{"compound": "MnAl2I6Br2", "space_group": "No. 12", "method": "r²SCAN+U+rVV10", "electron DOS mass mde [m0]": 2.1, "effective DOS Nc (T = 300 K) [per cm³]": 7.7e+19, "energy separation to the next conduction band of the same spin [eV]": 0.07, "hole effective mass mp* [m0]": 1.8, "density of states effective mass of holes [m0]": 1.7, "VB effective density of states at 300 K [per cm³]": 5.8e+19}
{"compound": "Ca3AlTi2Si3O14F", "space_group": "No. 2", "method": "r²SCAN", "⟨q_Bader⟩(Ca) [e]": 1.64, "⟨q_Bader⟩(Al) [e]": 2.62, "⟨q_Bader⟩(Ti) [e]": 2.40, "⟨q_Bader⟩(Si) [e]": 3.31, "⟨q_Bader⟩(O) [e]": -1.53, "⟨q_Bader⟩(F) [e]": -0.91}
{"compound": "Ba2Au2In", "space_group": "No. 127", "method": "r²SCAN", "reflectance at 450 nm [%]": 43, "reflectance at 550 nm [%]": 45, "reflectance at 633 nm [%]": 45, "reflectance at 650 nm [%]": 48}
{"compound": "Ta4BTe8", "space_group": "Pbam", "method": "r²SCAN+rVV10", "elastic constant C44 [GPa]": 41.9, "elastic constant C55 [GPa]": 20.8, "elastic constant C66 [GPa]": 40.7}
{"compound": "cobalt trifluoride", "space_group": "No. 21", "method": "HSE", "calculated band-gap energy [eV]": 3.89}
{"compound": "La3Ag2", "space_group": "No. 123", "method": "r²SCAN", "occupation n_5d per La atom": 2.3, "EF-referenced center of mass of the occupied La 5d partial DOS [eV]": -1.32, "occupation n_4f per La atom": 0.1, "EF-referenced center of mass of the occupied La 4f partial DOS [eV]": -1.14, "occupation n_4d per Ag atom": 9.7, "EF-referenced center of mass of the occupied Ag 4d partial DOS [eV]": -5.04}
{"compound": "Hf6IrSn2", "space_group": "P-62m", "method": "r²SCAN", "ρ × λ (worst axis) [×10⁻¹⁶ Ω m²]": 54.8}
{"compound": "TaNbSe4", "space_group": "P-6m2", "method": "HSE", "highest Nb on-site moment magnitude within atom-centered spheres [Bohr magnetons]": 0.58, "highest Ta on-site moment magnitude within atom-centered spheres [Bohr magnetons]": 0.45}